Computed values

| Crystal | Space group | System | experiment | Method | Calculated electronic band gap [eV] |
|---|---|---|---|---|---|
| anhydrite (CaSO4) | No. 63 | biaxially strained by -4.5% in the (010) plane, cell otherwise fixed | - | HSE06@PBE | 8.61 |
| orthorhombic PbTiO3 | No. 38 | - | - | GW (G0W0@PBE) | 3.75 |
| monoclinic SnSi2O6 | No. 5 | - | - | WC | 3.04 |
| Y2Si2O7 | P21/m | +2% uniaxial strain along [100], other dimensions held | - | PBE | 5.39 |
| rock-salt TlCl | - | - | TlCl (Pm-3m): band gap 3.22 eV (indirect) | GW (G0W0@PBEsol) | 3.40 |
| InGaAlP3 | P3m1 | - | - | GW (G0W0@LDA) | 1.62 |
| orthorhombic Mg2ScTa | No. 25 | ε_biax = +1.6% in the (001) plane | - | PBEsol | 0.00 |
| SnPtS4 | P-3m1 | - | - | rev-vdW-DF2 | 0.58 |